* monoclinic O14Sr6 (P2_1/c): DFT (r2SCAN) (remark: the magnetic order is undecided) largest local moment 0.58 μB, magnetization 0.00 T, magnetic energy difference ΔE = E_other − E_FM (lowest-energy other order) -1 meV per magnetic atom
* Nb3Fe8Zn (P3m1), double counting: fixed, bands: pbesol, kelvin: 600: PBEsol+DMFT at 600 K with a fixed double counting, paramagnetic calculated paramagnetic-phase band gap from dynamical mean-field theory 0.0 eV, m*/m_band (DMFT) 1.70, coefficient of the T-linear electronic heat capacity per formula unit in DMFT 81.8 mJ/(mol K²), largest persistent on-site moment along one axis in the paramagnetic DMFT solution 0.65 μB, largest DMFT instantaneous local moment m_inst along the spin quantisation axis 1.89 μB
* monoclinic Bi2FeMoO7(22-1) surface (Cc): r2SCAN+rVV10 surface energy σ 0.78 J m-2
* spinel Cu2GeO4 (I4_1/amd): r2SCAN+U+rVV10 formation enthalpy -1.27 eV/atom
* hexagonal Co3PtRh4 (P6_3/mmc): DFT (r2SCAN) cell volume per atom 13.2 Å³/atom
* rhombohedral CCr2Ge (R-3m), double counting: fixed, bands: r2scan, kelvin: 600: r2SCAN+DMFT at 600 K with a fixed double counting, paramagnetic calculated paramagnetic-phase band gap from dynamical mean-field theory 0.0 eV, largest persistent on-site moment along one axis in the paramagnetic DMFT solution 0.60 μB, largest DMFT instantaneous local moment m_inst along the spin quantisation axis 2.07 μB [expt.: CCr2Ge (Cr2AlC type, P63/mmc): band gap = 0 eV (a metal, no gap)]
* La2Ni2Te5 (C2): r2SCAN+rVV10 formation enthalpy -1.00 eV/atom
* tetragonal AuRe4Ta6 (I4/mmm): DFT (r2SCAN) formation enthalpy -0.35 eV/atom
* rhombohedral B3CsF12Mg (R-3): hybrid DFT (HSE06) calculated band gap 9.83 eV
* monoclinic O5RuSr2 (C2/c): hybrid DFT (HSE06) calculated band gap 1.73 eV
* LaAl2Si2 (I4/mmm): DFT (r2SCAN) cell volume per atom 19.2 Å³/atom
* cubic InMoV2(310) surface (Fm-3m): DFT (r2SCAN) surface energy σ 2.06 J m-2